| Formula | Symmetry | Theory | Atomic volume [Å3/atom] |
|---|---|---|---|
| W5Se2 | #139 | HSE06+D3(BJ) | 16.4 |